Ta6FeRu (C2/m, No. 12), SL with (m, n) = (2, 2); HSE06 hybrid DFT; formation energy -0.03 eV per atom
YAgTe2 (P-3m1, No. 164); PET-OMat-S (machine-learned potential); shear modulus (Hill average) 15.07 GPa; Young's modulus (Hill average) 40.78 GPa; elastic constant C11 72.24 GPa; elastic constant C12 31.66 GPa; elastic constant C13 33.53 GPa; elastic constant C33 74.51 GPa
ZrMnGeC (P-6m2, No. 187); PET-OMat-S (machine-learned potential); bulk modulus 145 GPa
Ru3Co2Ni (P3m1, No. 156); DFT-LDA; density of states within about 0.4 eV of the Fermi level 1.084 states/eV per atom; spin polarisation near the Fermi level -22.18 %; largest spin moment on one atom 1.617 μB
A15 Mo3Ir; PET-MAD-S 1.6 (machine-learned potential); volume 15.3 Å³ per atom
AcHFI (R3m, No. 160); rVV10; bulk modulus 45 GPa
AlB2-type NbB2 (P6/mmm); r2SCAN+SOC; formation energy -0.76 eV per atom [observed: formation enthalpy = -59 kcal/mol (298 K)]
CrNi4 (I4/m, No. 87); SCAN (remark: doubtful: it includes the strain energy of another functional's geometry); formation energy 0.06 eV per atom